DFT results

[r²SCAN+D3(BJ)] HfSeTe (C2/m, monoclinic), sheet, 1L nanosheet: electron affinity χ = 4.8 eV
[DFT (r2SCAN)] LiKS(100) (P4/nmm, tetragonal), film thickness 8.5 Å: electron affinity χ = 1.2 eV
[hybrid DFT (HSE06)] BiCuCa(010) (Pnma, orthorhombic), film thickness 6.9 Å: electron affinity χ = 3.6 eV
[DFT (r2SCAN)] CdRbGeAs₂(001) (P1̄, triclinic), film thickness 12.2 Å: electron affinity χ = 2.9 eV
[hybrid DFT (HSE06)] CuScBaSe₃(010) (P2₁/m, monoclinic), film thickness 4.0 Å: electron affinity χ = 2.6 eV
[DFT (PBEsol)] SrHN(010) (Pnma, orthorhombic), film thickness 3.9 Å: electron affinity χ = 1.7 eV
[DFT (PBEsol)] Al₃InPAs₃(112̄0) (P3m1, trigonal), film thickness 6.1 Å: electron affinity χ = 4.5 eV
[vdW-DF-cx] Mg₃N₂(101̄0) (P6₃/mmc, hexagonal), film thickness 12.0 Å: electron affinity χ = 3.2 eV